DFT results

At the PBEsol on HSE06 geometries level, the N–N complex (NO–NO) in low quartz (O2Si) (charge -1, spin 1/2, about C1 symmetry, nucleus: O with 2 Si at 1.60 to 1.64 Å, 5.05 Å from the atom with the most spin) (remark: HSE06, which gave the structure, may spread the hole too far) shows an isotropic part of the ¹⁷O hyperfine tensor of -6.22 MHz, a ¹⁷O anisotropic HFCC A_aniso (A∥ = A_iso + 2A_aniso) of -1.35 MHz, an e²qQ/h for ¹⁷O of -5.05 MHz and a Voronoi spin population of the atom of 0.009 electrons.